With RPBE//rev-vdW-DF2, we obtain for CH$_2$CH$_2$OH* on Ir(111) bearing 2.5 pre-adsorbed N,N′-dimethylacetamidinate (Me-amd) ligands per nm² (1.61 nm² cell, Me-amd: N,N'-dimethylacetamidinate) (remark: the same calculation in rev-vdW-DF2 missed its lab check on clean surfaces; the clean surface's cell may differ in width) a change in adsorption energy relative to the clean surface (positive = weaker binding) of 0.84 eV.

Calculations on SiH$_3$CH$_3$ adsorbed on the (100) face of CoSi terminated by both cobalt and silicon and already bearing 13.7 silicon adatoms per square nanometer (1.17 nm² cell) with rev-vdW-DF2 (remark: this method missed its lab check on clean surfaces; it may split as it lands; it binds differently on the clean surface) yield a change in adsorption energy relative to the clean surface (positive = weaker binding) of 0.88 eV.

With RPBE//rev-vdW-DF2, we obtain for SiH$_3$SiH$_2$* on Cl-precovered Ru(0001), 5.9 Cl nm⁻² (1.02 nm² cell) (remark: the same calculation in rev-vdW-DF2 missed its lab check on clean surfaces; an adsorbate has partly split; an adsorbed state may be short-lived) a change in adsorption energy relative to the clean surface (positive = weaker binding) of 1.99 eV.

Calculations on CHOH(ads) on N(CH$_3$)$_2$-precovered Mo(110) with a N(CH$_3$)$_2$ areal density of 2.7 × 10^14 cm⁻² (1.12 nm² cell) with RPBE//rev-vdW-DF2 (remark: the same calculation in rev-vdW-DF2 missed its lab check on clean surfaces; an adsorbed state may be short-lived) yield a change in adsorption energy relative to the clean surface (positive = weaker binding) of 0.05 eV.